First-principles data

Crystal	Space group	Theory	Remark	Formation energy referenced to the Pm phases of Hf$_{2}$S$_{2}$SeTe and Sn$_{2}$S$_{2}$SeTe [meV atom⁻¹]
Sn$_{3}$HfS$_{4}$Se$_{2}$Te$_{2}$	Cm	DFT-LDA	doubtful: it includes the strain energy of another functional's geometry	25.55